We ran optB88-vdW//rev-vdW-DF2 on a (110)-oriented surface of orthorhombic zirconium disilicide (ZrSi2) in Cmcm (outer planes as cut: Zr/Si/Si/Si at depths of 0.0/0.5/1.2/1.6 Å, axes: 3.7 × 14.8 × 3.7 Å) (remark: not checked against measurements) and found that its WF is 3.5 eV. When ZrSi2 (Cmcm) is measured, the work function is 3.9 eV (approximate mid-value of reported values).
We ran PBEsol on HSE06 geometries on Hg replacing Ga in monoclinic IGZO (InGaZnO4) in P2/m (Ga and Zn ordered in rows, charge 0, spin 1/2, about Cs symmetry, nucleus: Ga with 5 O at 1.90 to 2.02 Å, 1.93 Å from the atom with the most spin) and found that its C_Q(⁶⁹Ga) is 16.1 MHz and its net unpaired spin inside the atomic Voronoi polyhedron is -0.002 electrons.
When anatase TiO2 with 1 Ba for Ti and 1 O vacancy in 8 formula units (lowest arrangement found, stress-free, space group P1, the ideal anatase cell's axes a ≤ b) is calculated with DFT (PBEsol) (remark: the same calculation in PBEsol on the r2SCAN+rVV10 structure missed its lab check; the anatase cell is probably only metastable; the anatase cell is partly reconstructed; functionals give different space groups), the optical dielectric constant along the a axis is 6.12, the ε^∞_bb is 5.19 and the optical dielectric constant along the c axis is 5.35.
When defective WZ Zn0.67Mg0.33O with an uncompensated vacancy fraction of 4.17% on the O sublattice (fully relaxed, single Zn32Mg16O46 SQS, single domain) is calculated with DFT-LDA (remark: not checked against measurements), the e33 is 1.44 C/m2, the e31 is -0.60 C/m2, the e15 is -0.42 C/m2 and the piezoelectric stress constant e31,f of a clamped thin film is -1.41 C/m2.